DFT results

Ca₅Al₂Sb [I4/mcm] by r2SCAN -> Sb quadrupolar coupling constant C_Q (absolute value) 1.47 MHz, maximum antimony nuclear quadrupole resonance (NQR) frequency 0.441 MHz
SrAu₄In₄ [P4₂/nmc] by r2SCAN -> Au quadrupolar coupling constant C_Q (absolute value) 168 MHz, maximum gold nuclear quadrupole resonance (NQR) frequency 85.3 MHz
La2Au2Zn15 [R-3m] by r2SCAN -> Au quadrupolar coupling constant C_Q (absolute value) 31.4 MHz, maximum gold nuclear quadrupole resonance (NQR) frequency 15.7 MHz
Cr₂IrC [P6₃/mmc] by r2SCAN -> Ir quadrupolar coupling constant C_Q (absolute value) 183 MHz, maximum iridium nuclear quadrupole resonance (NQR) frequency 91.5 MHz
Ca₅IrAu₂ [Pbam] by r2SCAN -> Au quadrupolar coupling constant C_Q (absolute value) 80.7 MHz, maximum gold nuclear quadrupole resonance (NQR) frequency 44.2 MHz
Rb₂Pd₂NpTe₄ [C2/m] by r2SCAN+rVV10 -> Pd quadrupolar coupling constant C_Q (absolute value) 128 MHz, maximum palladium nuclear quadrupole resonance (NQR) frequency 34.5 MHz
IrAuSn₄ [P4/mmm] by r2SCAN -> Au quadrupolar coupling constant C_Q (absolute value) 29.4 MHz, maximum gold nuclear quadrupole resonance (NQR) frequency 14.7 MHz
B19 MoIr by r2SCAN -> Ir quadrupolar coupling constant C_Q (absolute value) 114 MHz, maximum iridium nuclear quadrupole resonance (NQR) frequency 57.4 MHz
Sr4Ti3IrO12 [P4/m] by r2SCAN -> Ir quadrupolar coupling constant C_Q (absolute value) 599 MHz, maximum iridium nuclear quadrupole resonance (NQR) frequency 300 MHz
Eu₂IrGa₃ [P6₃/mmc] by r2SCAN -> Ir quadrupolar coupling constant C_Q (absolute value) 95.6 MHz, maximum iridium nuclear quadrupole resonance (NQR) frequency 48.7 MHz
6H-perovskite Ba₃LaIr₂O₉ by r2SCAN -> Ir quadrupolar coupling constant C_Q (absolute value) 615 MHz, maximum iridium nuclear quadrupole resonance (NQR) frequency 308 MHz
Tl₂CuAuSe₄ [I-4] by r2SCAN+rVV10 -> Au quadrupolar coupling constant C_Q (absolute value) 31.5 MHz, maximum gold nuclear quadrupole resonance (NQR) frequency 15.7 MHz
BaAu₂GeS₄ [C222₁] by r2SCAN -> Au quadrupolar coupling constant C_Q (absolute value) 622 MHz, maximum gold nuclear quadrupole resonance (NQR) frequency 313 MHz, Ge quadrupolar asymmetry parameter η_Q 0.18
Ba₂AuAl₆Si₄ [R-3m] by r2SCAN -> Au quadrupolar coupling constant C_Q (absolute value) 78.3 MHz, maximum gold nuclear quadrupole resonance (NQR) frequency 39.2 MHz
LiIrF6 [R-3] by r2SCAN -> Ir quadrupolar coupling constant C_Q (absolute value) 895 MHz, maximum iridium nuclear quadrupole resonance (NQR) frequency 448 MHz
Sr2Cu3AuSb4 [P-4m2] by r2SCAN -> Au quadrupolar coupling constant C_Q (absolute value) 58.9 MHz, maximum gold nuclear quadrupole resonance (NQR) frequency 29.5 MHz
Cu₂HgGeSeS₃ [Cm] by r2SCAN -> Hg quadrupolar coupling constant C_Q (absolute value) 99.1 MHz, maximum mercury nuclear quadrupole resonance (NQR) frequency 51.2 MHz, Ge quadrupolar asymmetry parameter η_Q 0.21
LaNi₂Ir [R3m] by r2SCAN -> Ir quadrupolar coupling constant C_Q (absolute value) 605 MHz, maximum iridium nuclear quadrupole resonance (NQR) frequency 303 MHz
Sr₂CuAu [P2₁/m] by r2SCAN -> Au quadrupolar coupling constant C_Q (absolute value) 199 MHz, maximum gold nuclear quadrupole resonance (NQR) frequency 108 MHz
SrIrGa₄ [Cmcm] by r2SCAN -> Ir quadrupolar coupling constant C_Q (absolute value) 173 MHz, maximum iridium nuclear quadrupole resonance (NQR) frequency 89.3 MHz
MnAg₂Au [Pmm2] by r2SCAN -> Au quadrupolar coupling constant C_Q (absolute value) 87.7 MHz, maximum gold nuclear quadrupole resonance (NQR) frequency 44.5 MHz
Sr₂BiIrO₆ [R-3] by r2SCAN -> Bi quadrupolar coupling constant C_Q (absolute value) 20.0 MHz, maximum bismuth nuclear quadrupole resonance (NQR) frequency 3.33 MHz, electric field gradient V_zz at Ir -31.1 ×10²¹ V/m², Ir quadrupolar asymmetry parameter η_Q 0.00, Ir quadrupolar coupling constant C_Q (absolute value) 613 MHz, maximum iridium nuclear quadrupole resonance (NQR) frequency 306 MHz
Ca₂IrCuGa [Imm2] by r2SCAN -> Ir quadrupolar coupling constant C_Q (absolute value) 452 MHz, maximum iridium nuclear quadrupole resonance (NQR) frequency 246 MHz
La₆PdSb₂ [P-62m] by r2SCAN+rVV10 -> Sb quadrupolar coupling constant C_Q (absolute value) 11.2 MHz, maximum antimony nuclear quadrupole resonance (NQR) frequency 3.26 MHz
K₂AuAs [Cmcm] by r2SCAN+rVV10 -> Au quadrupolar coupling constant C_Q (absolute value) 665 MHz, maximum gold nuclear quadrupole resonance (NQR) frequency 334 MHz
Pd₃Au₃In [R-3m] by r2SCAN -> Au quadrupolar coupling constant C_Q (absolute value) 231 MHz, maximum gold nuclear quadrupole resonance (NQR) frequency 116 MHz
Sc3IrIn3Ge2 [P-62m] by r2SCAN -> Ir quadrupolar coupling constant C_Q (absolute value) 84.8 MHz, maximum iridium nuclear quadrupole resonance (NQR) frequency 42.4 MHz
KAuCl₂ [R-3m] by r2SCAN+rVV10 -> Au quadrupolar coupling constant C_Q (absolute value) 508 MHz, maximum gold nuclear quadrupole resonance (NQR) frequency 254 MHz
RbAuPuTe₃ [Cmcm] by r2SCAN+rVV10 -> Au quadrupolar coupling constant C_Q (absolute value) 68.2 MHz, maximum gold nuclear quadrupole resonance (NQR) frequency 34.5 MHz
NiIrO₄ [I4₁md] by r2SCAN+U -> Ir quadrupolar coupling constant C_Q (absolute value) 451 MHz, maximum iridium nuclear quadrupole resonance (NQR) frequency 236 MHz
MgAu₂Sb [P4/mmm] by r2SCAN -> Au quadrupolar coupling constant C_Q (absolute value) 288 MHz, maximum gold nuclear quadrupole resonance (NQR) frequency 144 MHz
Ca₂IrBiN [P4/mmm] by r2SCAN -> Ir quadrupolar coupling constant C_Q (absolute value) 1127 MHz, maximum iridium nuclear quadrupole resonance (NQR) frequency 564 MHz